Co2YKO5 (P2/c, monoclinic) by r2SCAN+U => energy of formation -2.0 eV per atom
LiTaN2 (I41/amd) by PBE => energy of formation -1.1 eV per atom
Na5AuO2Te (P4/mmm) by r2SCAN => energy of formation -1.2 eV per atom
Ga2ReGe (P42/mnm, tetragonal) by PBE => energy of formation -0.1 eV per atom
gamma-ZrH (P42/mmc) by r2SCAN => energy of formation -0.5 eV per atom
ZrTlSe2 (P63/mmc, hexagonal), NM calculation by r2SCAN => energy of formation -1.1 eV per atom
HfTeO3F2 (P-1, triclinic) by r2SCAN+rVV10 => energy of formation -2.7 eV per atom
LaIr2Ge2 (C2/m), no spin by r2SCAN => energy of formation -0.6 eV per atom
Ca3Mg5Si4O16 (Pm) by r2SCAN => energy of formation -3.2 eV per atom
VFeN2 (P63/mmc, hexagonal) by r2SCAN => energy of formation -0.6 eV per atom
BaPtO3 (P63mc) by r2SCAN => energy of formation -1.7 eV per atom
thorium nitride fluoride (R-3m, rhombohedral) by r2SCAN+rVV10 => energy of formation -3.2 eV per atom